Computed values

Formula & Case & Functional & Remark & Lowest eigenvalue of the elastic dipole tensor in charge state +1, with the Fermi level at the VBM (positive for lattice expansion) [eV] & Intermediate principal value of the elastic dipole tensor (positive = expansive) for charge state +1, Fermi level at the VBM [eV] & Highest elastic dipole principal value for the defect with charge +1, Fermi level at the top of the valence band (expansion positive) [eV] \\
\hline
3C-SiC & V$_\text{Si}$-Sb$_\text{Si}$ associate, in the lowest-energy configuration along its migration path & DFT (r2SCAN) & not checked against measurements & -20.8 & 0.8 & 14.0 \\